Computed values

triclinic C7H15B10N (P-1, #2); r2SCAN+rVV10 shifted to the HSE06 gap; E_onset (direct absorption, α = 1/μm): 5.35 eV; theoretical absorption onset energy minus bandgap: 0.06 eV; E_onset (direct absorption, α = 10/μm): 5.77 eV; direct contribution to the absorption coefficient at 589 nm: 0.00 per μm; ideal solar cell efficiency η (thickness L = 0.5 μm, direct absorption): 0.0 %
tetragonal TcCs2Br5Cl (I4mm, #107); r2SCAN+rVV10 shifted to the HSE06 gap; E_onset (direct absorption, α = 1/μm): 2.98 eV; theoretical absorption onset energy minus bandgap: 0.20 eV; E_onset (direct absorption, α = 10/μm): 3.04 eV; direct contribution to the absorption coefficient at 589 nm: 0.00 per μm; ideal solar cell efficiency η (thickness L = 0.5 μm, direct absorption): 5.0 %
KIn2NpCl6 (R3); r2SCAN+rVV10 shifted to the HSE06 gap; E_onset (direct absorption, α = 1/μm): 4.22 eV; theoretical absorption onset energy minus bandgap: 0.68 eV; E_onset (direct absorption, α = 10/μm): 5.03 eV; direct contribution to the absorption coefficient at 589 nm: 0.00 per μm; ideal solar cell efficiency η (thickness L = 0.5 μm, direct absorption): 0.2 %
triclinic C22H24N4NiO8 (P-1, #2); r2SCAN+rVV10 shifted to the HSE06 gap; E_onset (direct absorption, α = 1/μm): 4.11 eV; theoretical absorption onset energy minus bandgap: 0.00 eV; E_onset (direct absorption, α = 10/μm): 4.22 eV; direct contribution to the absorption coefficient at 589 nm: 0.00 per μm; ideal solar cell efficiency η (thickness L = 0.5 μm, direct absorption): 0.0 %
rhombohedral potassium sodium neptunium chloride (KNa2NpCl6) (R3, #146); r2SCAN+rVV10 shifted to the HSE06 gap; E_onset (direct absorption, α = 1/μm): 5.17 eV; theoretical absorption onset energy minus bandgap: 1.32 eV; E_onset (direct absorption, α = 10/μm): 5.29 eV; direct contribution to the absorption coefficient at 589 nm: 0.00 per μm; ideal solar cell efficiency η (thickness L = 0.5 μm, direct absorption): 0.0 %
triclinic C17H16O3S (P-1, #2); r2SCAN+rVV10 shifted to the HSE06 gap; E_onset (direct absorption, α = 1/μm): 3.91 eV; theoretical absorption onset energy minus bandgap: 0.04 eV; E_onset (direct absorption, α = 10/μm): 4.37 eV; direct contribution to the absorption coefficient at 589 nm: 0.00 per μm; ideal solar cell efficiency η (thickness L = 0.5 μm, direct absorption): 0.1 %
C3H7NO7Zn (P212121); r2SCAN+rVV10 shifted to the HSE06 gap; E_onset (direct absorption, α = 1/μm): 6.52 eV; theoretical absorption onset energy minus bandgap: 0.21 eV; E_onset (direct absorption, α = 10/μm): 7.39 eV; direct contribution to the absorption coefficient at 589 nm: 0.00 per μm; ideal solar cell efficiency η (thickness L = 0.5 μm, direct absorption): 0.0 %
orthorhombic potassium silver tantalum sulfide (K2AgTaS4) (Fddd, #70); r2SCAN+rVV10 shifted to the HSE06 gap; E_onset (direct absorption, α = 1/μm): 3.48 eV; theoretical absorption onset energy minus bandgap: 0.07 eV; E_onset (direct absorption, α = 10/μm): 3.72 eV; direct contribution to the absorption coefficient at 589 nm: 0.00 per μm; ideal solar cell efficiency η (thickness L = 0.5 μm, direct absorption): 1.3 %
tetragonal cesium lithium manganese sulfide (CsLiMnS2) (I-4m2, #119); r2SCAN shifted to the HSE06 gap; E_onset (direct absorption, α = 1/μm): 3.95 eV; theoretical absorption onset energy minus bandgap: 0.49 eV; E_onset (direct absorption, α = 10/μm): 4.16 eV; direct contribution to the absorption coefficient at 589 nm: 0.00 per μm; ideal solar cell efficiency η (thickness L = 0.5 μm, direct absorption): 0.0 %
tetragonal TlCsSeO4 (I-4, #82); r2SCAN+rVV10 shifted to the HSE06 gap; E_onset (direct absorption, α = 1/μm): 5.32 eV; theoretical absorption onset energy minus bandgap: 0.04 eV; E_onset (direct absorption, α = 10/μm): 5.32 eV; direct contribution to the absorption coefficient at 589 nm: 0.00 per μm; ideal solar cell efficiency η (thickness L = 0.5 μm, direct absorption): 0.0 %
monoclinic SrNi2V2O8·2H2O (C2/m, #12); r2SCAN+U shifted to the HSE06 gap; E_onset (direct absorption, α = 1/μm): 4.37 eV; theoretical absorption onset energy minus bandgap: 0.11 eV; E_onset (direct absorption, α = 10/μm): 4.55 eV; direct contribution to the absorption coefficient at 589 nm: 0.00 per μm; ideal solar cell efficiency η (thickness L = 0.5 μm, direct absorption): 0.0 %
lithium tetrahydroborate phase III; r2SCAN shifted to the HSE06 gap; E_onset (direct absorption, α = 1/μm): 7.58 eV; theoretical absorption onset energy minus bandgap: 0.83 eV; E_onset (direct absorption, α = 10/μm): 8.02 eV; direct contribution to the absorption coefficient at 589 nm: 0.00 per μm; ideal solar cell efficiency η (thickness L = 0.5 μm, direct absorption): 0.0 %
monoclinic manganese tin fluoride (MnSn2F6) (C2/c, #15); r2SCAN+U shifted to the HSE06 gap; E_onset (direct absorption, α = 1/μm): 4.79 eV; theoretical absorption onset energy minus bandgap: 0.68 eV; E_onset (direct absorption, α = 10/μm): 5.43 eV; direct contribution to the absorption coefficient at 589 nm: 0.00 per μm; ideal solar cell efficiency η (thickness L = 0.5 μm, direct absorption): 0.0 %
monoclinic potassium thorium chloride (K2ThCl8) (C2/m, #12); r2SCAN+rVV10 shifted to the HSE06 gap; E_onset (direct absorption, α = 1/μm): 4.54 eV; theoretical absorption onset energy minus bandgap: 0.12 eV; E_onset (direct absorption, α = 10/μm): 4.77 eV; direct contribution to the absorption coefficient at 589 nm: 0.00 per μm; ideal solar cell efficiency η (thickness L = 0.5 μm, direct absorption): 0.0 %
orthorhombic LiMnO2 (lithium manganese dioxide) (Pmmn, #59); r2SCAN+U shifted to the HSE06 gap; E_onset (direct absorption, α = 1/μm): 3.60 eV; theoretical absorption onset energy minus bandgap: 0.29 eV; E_onset (direct absorption, α = 10/μm): 4.99 eV; direct contribution to the absorption coefficient at 589 nm: 0.00 per μm; ideal solar cell efficiency η (thickness L = 0.5 μm, direct absorption): 0.9 %
triclinic C18H24MgN2O10 (P-1, #2); r2SCAN+rVV10 shifted to the HSE06 gap; E_onset (direct absorption, α = 1/μm): 4.18 eV; theoretical absorption onset energy minus bandgap: 0.01 eV; E_onset (direct absorption, α = 10/μm): 4.19 eV; direct contribution to the absorption coefficient at 589 nm: 0.00 per μm; ideal solar cell efficiency η (thickness L = 0.5 μm, direct absorption): 0.0 %
monoclinic cesium lithium tin bromide (Cs2Li2SnBr6) (C2/m, #12); r2SCAN+rVV10 shifted to the HSE06 gap; E_onset (direct absorption, α = 1/μm): 3.96 eV; theoretical absorption onset energy minus bandgap: 0.27 eV; E_onset (direct absorption, α = 10/μm): 4.10 eV; direct contribution to the absorption coefficient at 589 nm: 0.00 per μm; ideal solar cell efficiency η (thickness L = 0.5 μm, direct absorption): 0.0 %
C18H16CdN14O2 (P-1); r2SCAN+rVV10 shifted to the HSE06 gap; E_onset (direct absorption, α = 1/μm): 4.04 eV; theoretical absorption onset energy minus bandgap: 0.06 eV; E_onset (direct absorption, α = 10/μm): 4.17 eV; direct contribution to the absorption coefficient at 589 nm: 0.00 per μm; ideal solar cell efficiency η (thickness L = 0.5 μm, direct absorption): 0.0 %
monoclinic C10H14BrN3O2 (Cc, #9); r2SCAN+rVV10 shifted to the HSE06 gap; E_onset (direct absorption, α = 1/μm): 3.61 eV; theoretical absorption onset energy minus bandgap: 0.05 eV; E_onset (direct absorption, α = 10/μm): 3.68 eV; direct contribution to the absorption coefficient at 589 nm: 0.00 per μm; ideal solar cell efficiency η (thickness L = 0.5 μm, direct absorption): 0.9 %
tetragonal C8H9F8N4NiP (P4/nmm, #129); r2SCAN+rVV10 shifted to the HSE06 gap; E_onset (direct absorption, α = 1/μm): 3.83 eV; theoretical absorption onset energy minus bandgap: 0.17 eV; E_onset (direct absorption, α = 10/μm): 4.74 eV; direct contribution to the absorption coefficient at 589 nm: 0.00 per μm; ideal solar cell efficiency η (thickness L = 0.5 μm, direct absorption): 0.2 %
triclinic C10H9N3O4 (P-1, #2); r2SCAN+rVV10 shifted to the HSE06 gap; E_onset (direct absorption, α = 1/μm): 3.44 eV; theoretical absorption onset energy minus bandgap: 0.09 eV; E_onset (direct absorption, α = 10/μm): 3.53 eV; direct contribution to the absorption coefficient at 589 nm: 0.00 per μm; ideal solar cell efficiency η (thickness L = 0.5 μm, direct absorption): 1.6 %
Zn2GeO4 (P4122); r2SCAN shifted to the HSE06 gap; E_onset (direct absorption, α = 1/μm): 4.48 eV; theoretical absorption onset energy minus bandgap: 0.74 eV; E_onset (direct absorption, α = 10/μm): 5.13 eV; direct contribution to the absorption coefficient at 589 nm: 0.00 per μm; ideal solar cell efficiency η (thickness L = 0.5 μm, direct absorption): 0.0 %
tetragonal potassium sodium scandium fluoride (K2NaScF6) (I4/m, #87); r2SCAN shifted to the HSE06 gap; E_onset (direct absorption, α = 1/μm): 9.40 eV; theoretical absorption onset energy minus bandgap: 0.07 eV; E_onset (direct absorption, α = 10/μm): 9.55 eV; direct contribution to the absorption coefficient at 589 nm: 0.00 per μm; ideal solar cell efficiency η (thickness L = 0.5 μm, direct absorption): 0.0 %
orthorhombic Na5CuO4H2 (Pnma, #62); r2SCAN shifted to the HSE06 gap; E_onset (direct absorption, α = 1/μm): 4.02 eV; theoretical absorption onset energy minus bandgap: 0.69 eV; E_onset (direct absorption, α = 10/μm): 4.53 eV; direct contribution to the absorption coefficient at 589 nm: 0.00 per μm; ideal solar cell efficiency η (thickness L = 0.5 μm, direct absorption): 0.4 %
monoclinic lithium cadmium bromide (Li2Cd3Br8) (C2/m, #12); r2SCAN+rVV10 shifted to the HSE06 gap; E_onset (direct absorption, α = 1/μm): 4.14 eV; theoretical absorption onset energy minus bandgap: 0.19 eV; E_onset (direct absorption, α = 10/μm): 5.12 eV; direct contribution to the absorption coefficient at 589 nm: 0.00 per μm; ideal solar cell efficiency η (thickness L = 0.5 μm, direct absorption): 0.0 %
triclinic Li2Cs2SiS4 (P-1, #2); r2SCAN+rVV10 shifted to the HSE06 gap; E_onset (direct absorption, α = 1/μm): 4.67 eV; theoretical absorption onset energy minus bandgap: 0.37 eV; E_onset (direct absorption, α = 10/μm): 4.99 eV; direct contribution to the absorption coefficient at 589 nm: 0.00 per μm; ideal solar cell efficiency η (thickness L = 0.5 μm, direct absorption): 0.0 %
Zn2PN3 (Cmc21); r2SCAN shifted to the HSE06 gap; E_onset (direct absorption, α = 1/μm): 5.05 eV; theoretical absorption onset energy minus bandgap: 0.88 eV; E_onset (direct absorption, α = 10/μm): 5.86 eV; direct contribution to the absorption coefficient at 589 nm: 0.00 per μm; ideal solar cell efficiency η (thickness L = 0.5 μm, direct absorption): 0.0 %
triclinic Te2O3F2 (P-1, #2); r2SCAN+rVV10 shifted to the HSE06 gap; E_onset (direct absorption, α = 1/μm): 4.82 eV; theoretical absorption onset energy minus bandgap: 0.16 eV; E_onset (direct absorption, α = 10/μm): 5.00 eV; direct contribution to the absorption coefficient at 589 nm: 0.00 per μm; ideal solar cell efficiency η (thickness L = 0.5 μm, direct absorption): 0.0 %
triclinic C16H2Br2F10N4 (P-1, #2); r2SCAN+rVV10 shifted to the HSE06 gap; E_onset (direct absorption, α = 1/μm): 2.78 eV; theoretical absorption onset energy minus bandgap: 0.03 eV; E_onset (direct absorption, α = 10/μm): 2.79 eV; direct contribution to the absorption coefficient at 589 nm: 0.00 per μm; ideal solar cell efficiency η (thickness L = 0.5 μm, direct absorption): 7.3 %
rhombohedral sodium protactinium sulfide (NaPaS3) (R-3, #148); r2SCAN+rVV10 shifted to the HSE06 gap; E_onset (direct absorption, α = 1/μm): 3.26 eV; theoretical absorption onset energy minus bandgap: 0.09 eV; E_onset (direct absorption, α = 10/μm): 3.36 eV; direct contribution to the absorption coefficient at 589 nm: 0.00 per μm; ideal solar cell efficiency η (thickness L = 0.5 μm, direct absorption): 2.4 %
orthorhombic MnZnGeO4 (Pnma, #62); r2SCAN+U shifted to the HSE06 gap; E_onset (direct absorption, α = 1/μm): 3.44 eV; theoretical absorption onset energy minus bandgap: 0.64 eV; E_onset (direct absorption, α = 10/μm): 5.19 eV; direct contribution to the absorption coefficient at 589 nm: 0.00 per μm; ideal solar cell efficiency η (thickness L = 0.5 μm, direct absorption): 2.3 %
orthorhombic barium yttrium tungsten oxide (Ba3Y2WO9) (Immm, #71); r2SCAN shifted to the HSE06 gap; E_onset (direct absorption, α = 1/μm): 3.69 eV; theoretical absorption onset energy minus bandgap: 0.17 eV; E_onset (direct absorption, α = 10/μm): 5.00 eV; direct contribution to the absorption coefficient at 589 nm: 0.00 per μm; ideal solar cell efficiency η (thickness L = 0.5 μm, direct absorption): 0.4 %